Calculated properties

1. tricarbonyl(2,3-dimethylbutadiene)ruthenium adsorbed on bare Ru(0001), coverage 0.99 per nm², reacted: split into RuC8H10O2 (on Ru) and CO (on Ru), 3 Ru-C bonds opened and 1 Ru-O bond formed: r²SCAN+rVV10 (remark: this method missed its lab check; other products may be lower) ΔE_ads, reactive, from the gas phase (exothermic < 0) -4.39 eV
2. CH2OH* → HCHO* + H* on Co/Si-terminated CoSi2(110): r²SCAN+rVV10//rev-vdW-DF2 (remark: the same calculation in rev-vdW-DF2 missed its lab check) forward barrier E_a,fwd, referenced to the adsorbed reactant 0.41 eV
3. a-SiO2 slab with 4.1 surface OH per nm², bis(ethylbenzene)molybdenum adsorbed on a full inhibitor layer of bis(dimethylamino)dimethylsilane (bound by SiMe2(NMe2)2 + H* → SiC4H12N* + C2H7N; 2.1 per nm²), less one molecule per cell,, 1.45 nm² supercell, gas pressure 10 Pa: transition-state theory on ωB97M-V//r²SCAN+rVV10 (remark: not checked against measurements; one patch of a glass that a learned potential made; the reference layer relaxed to a lower form; the slab has a lower form; with estimated vibrations) log10 of the fractional coverage of physisorbed or chemisorbed intact molecules in equilibrium with the gas at 250 °C, not counting reactions -5.3
4. hydroxylated monoclinic HfO2(-111) with 2.3 terminal and 2.3 bridging OH/nm², reaction O-H* + SiMe3(NEt2) → O-SiMe3* + HNEt2 (first ligand exchange), 1.31 nm² simulation cell: r²SCAN+rVV10 ZPE(TS) − ZPE(adsorbed state) 0.03 eV, ΔZPE of the transition state relative to the separated reactants 0.02 eV, zero-point energy correction to the adsorption energy before reaction 0.00 eV, ΔE_ZPE of the overall reaction, from separated reactants to separated products 0.04 eV
5. solid YF3 (Pnma), etch reaction YF3(s) + 3 C2H6(g) → Y(C2H5)3(g) + 3 HF(g): ωB97M-V//r²SCAN+rVV10 (remark: only r2SCAN+rVV10 has a lab check's verdict) overall reaction energy, normalized per atom removed 13.01 eV
6. YAl3N4 (Cm), Na on Al's site, an ordered alloy, on the 2a site with 4 N neighbours at a mean 1.95 Å: DD-RSH-CAM free-to-bound emission linewidth at room temperature (electron capture in charge state -1) 0.58 eV
7. rutile-type TiO2 with 1 substitutional N on the O sublattice and 1 interstitial H per 16-formula-unit cell, most stable configuration found, fully relaxed cell, monoclinic Cm, parent rutile axes with a ≤ b, monodomain, constant strain, T = 0 K: PBEsol (remark: the same calculation in r2SCAN+rVV10 missed its lab check; the rutile cell can't hold a distortion that may lower it; the cell is polar, so this may be a frozen ferroelectric's response; undoped rutile TiO2 comes out much too soft) dielectric constant along c between fields of ±1 MV/cm 350, induced polarization along c at 1 MV/cm 30.91 μC cm⁻², ESD at 1 MV/cm along c 13.23 J/cm³
8. reaction of [Zn(H2O)6]²⁺ with HO2⁻ in water to give [Zn(HO2)(H2O)5]⁺ and H2O, ligand, in any protonation state: peroxide: ωB97M-V/C-PCM//B3LYP-D4 with no outer waters (remark: the same calculation in ωB97M-V/SMD missed its lab check) common logarithm of the equilibrium binding constant at 25 °C 16.1
9. thermal AB-cycle ALD of RhAl (A = RhCl3, B = Al(C2H5)3) on Al/Rh-terminated RhAl(110), doses: 10 Pa for 2 s then 100 Pa for 10 s, with 5 s purges: a mean-field microkinetic model on optB88-vdW//rev-vdW-DF2 (worse than guessing on published processes) (remark: this model missed its lab check; growth from the precursor alone may be false; saturation is unsure, as dense layers rebuild the surface; unlimited, CVD-like growth from an endless supply of gas, with solid C favoured) net Al GPC at 300 °C 60 atoms/nm², net Rh GPC at 300 °C 60 atoms/nm²
10. bare TiN(100), MoOCl4 adsorbed on a full inhibitor layer of butylphosphonic acid (bound by BuPO3H2 → PC4H10O3* + ½ H2; 5.6 per nm²), 1.78 nm² cell: optB88-vdW//r²SCAN+rVV10 (remark: not checked against measurements; the adsorbed precursor is ionized, so this holds only at about one per cell) molecular adsorption energy (negative if bound) -1.42 eV
11. elementary step *SiCl2N(C(CH3)(NCH(CH3)2))(CH(CH3)2) → *SiCl2 + *iPr-amd on the Si termination of NiSi2(111), iPr-amd: N,N'-diisopropylacetamidinate: rev-vdW-DF2 (remark: this method missed its lab check) forward barrier E_a,fwd, referenced to the adsorbed reactant 0.88 eV
12. SiClF2(ads) → SiF2(ads) + Cl(ads) on hexagonal MoSi2(10-11) (Si termination): r²SCAN+rVV10//rev-vdW-DF2 (remark: the same calculation in rev-vdW-DF2 missed its lab check; the saddle has no imaginary mode on a rigid slab) forward barrier E_a,fwd, referenced to the adsorbed reactant 0.12 eV
13. Al(C2H5)2* → Al(C2H5)* + C2H5* on Al/Ni-terminated NiAl(110): rev-vdW-DF2 (remark: the saddle has no imaginary mode on a rigid slab) stretched Al-C bond length in the TS geometry (bond breaking) 3.11 Å, q_ads(TS), net Bader charge 0.20 e, ZPE correction to the forward barrier -0.01 eV
14. glassy InGaZnO4, In atom (bonded to 6 O; 3.37 Å from the defect) at interstitial H (charge -1; as H on metal; nearest metals Ga at 1.6 Å, In at 2.1 Å, In at 2.7 Å, Zn at 3.3 Å and In at 3.4 Å): r2SCAN (remark: not checked against measurements; a learned potential made the glass; usually not the lowest form at this charge; without the cell's charged background, about 0.2 eV higher per unit of positive charge; with the core hole its sign may differ) In 1s binding energy shift without final-state effects, relative to the In average in the defect-free film -0.35 eV, In 1s BE shift (initial state only, same atom, defective minus pristine) 0.04 eV
15. bare monoclinic ZrO2(-111), Si atom (in C3H10NSi; bonded to N and 3 C) of reacted SiMe3(NHSiMe3) (split into C3H9Si (on O) and C3H10NSi (on Zr)), coverage 0.75 per nm²: HSE06 ΔSCF on r²SCAN+rVV10 geometries (remark: not checked against measurements; other products may be lower) core-level Si 2p3/2 binding-energy shift (relative to Si bonded to N and 3 C in gaseous SiMe3(NHSiMe3)) -0.63 eV
16. isolated neutral Xe–Pt diatomic system, lowest unrestricted SCF solution located: scalar-relativistic r²SCAN mean-square total spin ⟨S²⟩ at a distance of 1.5 Å 0.00, mean-square total spin ⟨S²⟩ at a distance of 1.6 Å 0.00, mean-square total spin ⟨S²⟩ at a distance of 1.8 Å 0.00, mean-square total spin ⟨S²⟩ at a distance of 2 Å 0.00, mean-square total spin ⟨S²⟩ at a distance of 2.2 Å 0.00, mean-square total spin ⟨S²⟩ at a distance of 2.4 Å 0.00
17. CHC(ads) → CH(ads) + C(ads) on Si-terminated TaSi2(10-12): harmonic transition-state theory on rev-vdW-DF2 (remark: this method missed its lab check on barriers; the surface itself rearranges) log10 of the reverse rate constant in s⁻¹ at 300 °C, per site at unit coverages 7.3
18. Bi adatom on a freestanding GaSe monolayer: rev-vdW-DF2 (remark: such values missed their lab check) double donor level (2+/+) above E_v -0.63 eV, double donor level (2+/+) below E_c 2.50 eV, defect level ε(+2/+1) with respect to the vacuum level -6.65 eV, donor level (+/0) above E_v 0.85 eV, donor level (+/0) below E_c 1.01 eV, defect level ε(+1/0) with respect to the vacuum level -5.17 eV
19. Al (Fm-3m), Ti_Al–P_Al defect pair, 108-atom host supercell: RPBE on rescaled r²SCAN geometries (remark: not checked against measurements; takes r2SCAN's k-mesh correction, which is too large for this functional; only an order of magnitude, with no vibrational entropy) log₁₀ K_pair at 100 °C (dilute-limit equilibrium ratio of pair concentration to the product of isolated-solute concentrations, all per host atom) 3.2, log₁₀ K_pair at 400 °C (dilute-limit equilibrium ratio of pair concentration to the product of isolated-solute concentrations, all per host atom) 2.4
20. bare (101) surface of anatase TiO2, ordered monolayer of the sulfonic acid C12H26O3S (R-SO3H → RSO3* + H*, R = dodecyl, H* on a surface anion), 3.45 molecules per square nanometre, with 2 in the computational cell: rev-vdW-DF2 (remark: this kind of calculation missed its lab check) d_SAM (top uncoated-surface atom to top adsorbate atom, excl. H) 12.1 Å
21. bare Pt(111), one impact of a neutral 4 eV Xe atom, incident at 45° from the normal, on a line that passes 0.94 Å from Pt at the top and 1.90 Å from Pt at the top, slab at 0 K, at the moment of the greatest force on the projectile: r2SCAN (remark: not checked against measurements; one trajectory, not a mean) potential energy relative to the slab at rest and the projectile at infinity 1.14 eV
22. diffusion of the Si vacancy along the coincidence interface of Si-terminated CoSi2(111) with Si-terminated 3C-SiC(111), 9:13 heterointerface supercell, azimuthal angle 13.9°, misfit strain of 1.5% and 1.5% accommodated in SiC: r2SCAN (remark: this method missed its lab check; an idealized interface) defect segregation energy with respect to bulk CoSi2 (negative = bound) -0.82 eV
23. gaseous Co(CO)2(NO), name: dicarbonyl(nitrosyl)cobalt: binary-encounter-Bethe (BEB) theory on Hartree-Fock orbitals with an ωB97M-V threshold (remark: not checked against measurements; its ionization threshold is unsure; Hartree-Fock's electronic state may differ from DFT's; spin-contaminated) total ionization cross section at an incident electron energy of 50 eV 8.34 Å², total ionization cross section at an incident electron energy of 70 eV 9.63 Å², total ionization cross section at an incident electron energy of 100 eV 10.2 Å², total ionization cross section at an incident electron energy of 200 eV 9.19 Å², total ionization cross section at an incident electron energy of 500 eV 6.07 Å², total ionization cross section at an incident electron energy of 1000 eV 3.87 Å²
24. polar orthorhombic (Pca21) HfO2 with Al on 12.5% of the cation sites and compensating vacancies on 3.12% of the O sites, with the dopants filling adjacent cation planes in turn, normal to the polar phase's c axis, stress-free, Hf28Al4O62 cell, single domain, axis 1 the long one and 3 along the polarization as counted from fluorite: PBEsol (remark: not checked against measurements) e33 -1.13 C m⁻², e31 -1.85 C m⁻², e32 -1.21 C m⁻², e15 -0.35 C m⁻², e24 0.83 C m⁻²